Computed values

Q: What does HSE06 give for a Zn atom (bonded to 4 O at 1.86 to 2.21 Å; 2.7 Å from the defect's centre; 1.2 Å into the amorphous InGaZnO4 from the interface) at an O vacancy with added N (charge +5; 2.8 Å into the amorphous InGaZnO4 from the interface) in a stack of a-SiO2-coated a-InGaZnO4 (model structure 2) (remark: one small model of the interface; includes a wider rearrangement of the stack; an unsure alignment; atoms move off their sites; the defect has rebonded away from its first site)?
A: The ground-state IAO charge of Zn is 1.54 e.

Task: estimate the HSE06 result for a Zn atom (bonded to 3 O at 1.99 to 2.06 Å and 1 N at 2.00 Å; bonded to the added N; 7.0 Å into the amorphous InGaZn4O7 from the interface) at N on O's site with added H (charge 0; 6.8 Å into the amorphous InGaZn4O7 from the interface) in a stack of a-HfO2 on a-InGaZn4O7 (remark: one small model of the interface).
Answer: ground-state IAO charge of Zn 1.49 e

Task: estimate the HSE06 result for a Zn atom (bonded to 5 O at 2.00 to 2.27 Å; bonded to the added O; 5.8 Å into the amorphous InGa3Zn2O8 from the interface) at interstitial O (charge 0; 6.4 Å into the amorphous InGa3Zn2O8 from the interface) in a stack of a-Al2O3 on a-InGa3Zn2O8 (remark: one small model of the interface; includes a wider rearrangement of the stack; atoms move off their sites).
Answer: ground-state IAO charge of Zn 1.53 e

Task: estimate the HSE06 result for a Zn atom (bonded to 3 O at 2.00 to 2.05 Å and 1 Zn at 2.78 Å; 1.7 Å from the defect's centre; 1.4 Å into the amorphous InGaZn4O7 from the interface) at an O vacancy (charge 0; 2.2 Å into the amorphous InGaZn4O7 from the interface) in a stack of a-Al2O3 on a-InGaZn4O7 (remark: one small model of the interface).
Answer: ground-state IAO charge of Zn 1.12 e